YIrPtGe2 in P4/nmm by DFT-r2SCAN -> EFG tensor eigenvalue V$_{zz}$ for Y 2.41 ×10²¹ V/m², yttrium electric field gradient (EFG) asymmetry parameter 0.00
tetragonal AuPt$_2$ in I4/mmm by DFT-r2SCAN -> ρλ along the worst axis 8.12 ×10⁻¹⁶ Ω m²
hexagonal Al$_3$AuTi$_2$ in P6$_3$/mmc by DFT-r2SCAN -> net magnetization 0.27 μB/atom
orthorhombic AuYGeS$_3$ in Cmcm by r²SCAN shifted to the HSE06 gap -> real part of the refractive index for E ∥ a at 589 nm 3.61, real part of the refractive index for E ∥ b at 589 nm 3.98, refractive index for 589 nm light polarised parallel to the c-axis 4.05
rhombohedral BiSrO$_3$ in R$\bar{3}$ by DFT-r2SCAN -> elastic stiffness C15 6.4 GPa
Hf5Ga3 in P63/mcm by DFT-r2SCAN -> ħω_p (intraband, unscreened) 2.52 eV, lowest principal unscreened plasma frequency 2.13 eV, lowest plasmon energy 16.37 eV, fraction of incident sunlight absorbed by an opaque specimen 46 %, visible light transmittance of a 10 nm film 19 %, hyperbolic bandwidth 0.00 eV
triclinic C$_{14}$H$_{11}$BrClNO in P$\bar{1}$ by r²SCAN+rVV10 -> abs(C$_Q$) for N 3.83 MHz, highest ν$_{NQR}$(N) 2.92 MHz, EFG tensor eigenvalue V$_{zz}$ for Br 75.9 ×10²¹ V/m², bromine electric field gradient (EFG) asymmetry parameter 0.13, abs(C$_Q$) for Br 566 MHz, highest ν$_{NQR}$(Br) 284 MHz
monoclinic Re$_2$La$_5$O$_{12}$ in C2/m by DFT-r2SCAN -> E$_{hull}$ 41 meV atom⁻¹, cohesive energy (E$_{coh}$) 6.71 eV/atom, calculated density 7.25 g/cm³, formation energy with SOC -3.084 eV/atom
BaCdCl4 in P4/nbm by r²SCAN+rVV10 -> m$_e$* (∥ ab) 0.63 m_e, electron effective mass along [001] 0.43 m_e
tetragonal AlLuO$_3$ in I4/mcm by DFT-r2SCAN -> average electron effective mass 0.70 m_e
monoclinic GaY$_4$PTe$_2$ in P2/m by r²SCAN+rVV10 -> elastic stiffness C46 20.4 GPa
trigonal VLi$_2$Rb$_3$F$_8$ in P$\bar{3}$m1 by r²SCAN+U -> effective density of states in the valence band at 300 K 1.7e+21 cm⁻³, spacing between the uppermost valence band and the next one of like spin 0.00 eV, energy separation between the spin-up and spin-down valence-band maxima 1.54 eV
monoclinic NpUSr$_2$O$_6$ in P2$_1$/c by r²SCAN+U -> shortest Np–O distance 2.24 Å, shortest U–O distance 2.25 Å, shortest Sr–O distance 2.50 Å
trigonal InPbIO$_6$ in P312 by r²SCAN shifted to the HSE06 gap+SOC -> n$_{⊥c}$ (λ = 589 nm) 2.12, refractive index for 589 nm light polarised parallel to the c-axis 2.13
monoclinic Rh$_2$MnK$_2$S$_6$ in C2/m by DFT-r2SCAN -> valence-band hole effective mass at an angle of 4° to a 0.97 m_e, b-axis hole effective mass 1.2 m_e, m$_h$* (4° from c*) 4.4 m_e
K2PuF6 in Immm by DFT-r2SCAN -> magnetization 0.31 T